DFT results

Ba4WSnO8 in P4/mmm / PBEsol / average DOS within approximately ±0.4 eV of the Fermi level: 0.221 states/eV per atom
Sn4Cd2Se3Te3 in P2/m, under 2 GPa pressure / PBEsol / average DOS within approximately ±0.4 eV of the Fermi level: 0.209 states/eV per atom
Cu2GeSe3 (copper germanium selenide) in Cm / r2SCAN / average DOS within approximately ±0.4 eV of the Fermi level: 0.385 states/eV per atom / isotropic shear modulus μ (Hill approximation): 17.63 GPa / E_VRH: 48.49 GPa / Poisson's ratio (Hill): 0.376 / aggregate compressional wave velocity VP: 3.996 km s⁻¹ / polycrystalline shear wave velocity: 1.783 km s⁻¹ [measured: Cu2GeSe3 (Imm2): transverse speed of sound = 2.41 km/s (298 K, ultrasonic); Cu2GeSe3 (high-temperature cubic, F-43m): longitudinal speed of sound = 4.02 km/s (polycrystal, ultrasonic)]
CoNi2Cu3Al6 in Pm / r2SCAN+rVV10 / average DOS within approximately ±0.4 eV of the Fermi level: 0.267 states/eV per atom / spin polarisation in the vicinity of the Fermi level: -2.63 % / largest local spin magnetic moment μ_spin: 0.793 Bohr magnetons